TM gives bismuth-site lead (Pb_Bi) in Bi2La6AsTe3 [P-1] (1/6 substitution) (remark: doubtful: it includes the strain energy of another functional's geometry) a ΔE_sub of 0.96 eV.
hybrid DFT (HSE06) gives selenium-site sulfur (S_Se) (site 7 of 8) in ordered TaW0.5Mo0.5Se4 [P1] (1/16 substitution) (remark: doubtful: it includes the strain energy of another functional's geometry) a ΔE_sub of -0.63 eV.
MACE-MPA-0+D3(BJ) (machine-learned potential) predicts that selenium-site bromine (Br_Se) in ordered Sb2SSe0.5Te1.5 [P1] (1/4 substitution) has a ΔE_sub of -0.39 eV.
rev-vdW-DF2 predicts that copper-site platinum (Pt_Cu) in CuRu3Ta2Ti2 [R3m] (1/4 substitution) (remark: doubtful: it includes the strain energy of another functional's geometry) has a ΔE_sub of -1.04 eV.
PET-OMat-S (machine-learned potential) gives germanium-site gallium (Ga_Ge) (site 1 of 8) in FeY4Ge8 [Pmm2] (1/16 substitution) a ΔE_sub of 0.13 eV.
OFR2 predicts that chromium-site molybdenum (Mo_Cr) in CrW2V5 [I4/mmm] (1/4 substitution) (remark: doubtful: it includes the strain energy of another functional's geometry) has a ΔE_sub of -0.28 eV.
DFT-PBEsol predicts that gold-site cadmium (Cd_Au) in AuLiC2 [P-6m2] (1/12 substitution) has a ΔE_sub of 0.33 eV.
DFT (r2SCAN) gives indium-site thallium (Tl_In) (site 2 of 3) in In2Pt3 [P6_3/mmc] (1/16 substitution) a ΔE_sub of 1.12 eV.
hybrid DFT (HSE06) predicts that antimony-site tin (Sn_Sb) (site 1 of 2) in ordered GaP0.25As0.5Sb0.25 [P3m1] (1/6 substitution) has a ΔE_sub of 0.69 eV.
DFT-PBEsol gives tellurium-site phosphorus (P_Te) in VCu3Se2Te2 [Cmm2] (1/8 substitution) a ΔE_sub of 0.59 eV.
DFT (r2SCAN) gives silver-site titanium (Ti_Ag) in orthorhombic AgCNS [Pnnm] (1/8 substitution) (remark: doubtful: it includes the strain energy of another functional's geometry) a ΔE_sub of -0.51 eV.
DFT-PBEsol gives arsenic-site bismuth (Bi_As) (9-fold site) in Rh6SrAs4 [P-6m2] (1/12 substitution) a ΔE_sub of 1.98 eV.
DFT (r2SCAN) predicts that Pd substituting for Y in AlB2-type YB2 [P6/mmm] (1 in 18) (remark: doubtful: it includes the strain energy of another functional's geometry) has a ΔE_sub of 2.20 eV.
PET-OMat-S (machine-learned potential) predicts that lithium-site magnesium (Mg_Li) in AuLa2LiO2Se2 [P-4m2] (1/4 substitution) has a ΔE_sub of 0.55 eV.
AM05 gives vanadium-site hafnium (Hf_V) (site 2 of 3) in V5Ba5O14 [P-3m1] (1/5 substitution) (remark: doubtful: it includes the strain energy of another functional's geometry) a ΔE_sub of -1.91 eV.
DFT (r2SCAN) gives germanium-site gallium (Ga_Ge) (site 1 of 3) in Ni12Pt2Ge7 [P-6] (1/14 substitution) a ΔE_sub of 0.03 eV.
mBEEF predicts that Pb substituting for Al in ScAu2Al [Fm-3m] (1 in 8) (remark: doubtful: it includes the strain energy of another functional's geometry) has a ΔE_sub of 1.20 eV.
DFT (LDA) gives indium-site gallium (Ga_In) in InAu2Ca [P6_3/mmc] (1/8 substitution) (remark: doubtful: it includes the strain energy of another functional's geometry) a ΔE_sub of 0.11 eV.
DFT (LDA) gives Ge substituting for Cu in Cu2HgSnS4 [I-42m] (1 in 8) (remark: doubtful: it includes the strain energy of another functional's geometry) a ΔE_sub of 1.98 eV.
SCAN+rVV10 gives carbon-site oxygen (O_C) (site 3 of 3) in moissanite-6H (SiC) (1/24 substitution) (remark: doubtful: it includes the strain energy of another functional's geometry) a ΔE_sub of -0.51 eV.
r2SCAN+D3(BJ) predicts that Sb substituting for Se in CdSe [Fm-3m] (1 in 27) (remark: doubtful) has a ΔE_sub of 2.29 eV.
BLYP predicts that iridium-site ruthenium (Ru_Ir) in IrGe4 [P3_121] (1/6 substitution) (remark: doubtful: it includes the strain energy of another functional's geometry) has a ΔE_sub of 0.42 eV.
DFT-PBEsol predicts that Ge substituting for Ga (next to 3 Pd, 2 Pt and 6 Ti) in Ti2PtPdGa2 [P-6m2] (1 in 12) has a ΔE_sub of 0.08 eV.
r2SCAN+SOC gives tellurium-site chlorine (Cl_Te) in Ti3Te [P1] (1/8 substitution) (remark: doubtful: it includes the strain energy of another functional's geometry) a ΔE_sub of 0.72 eV.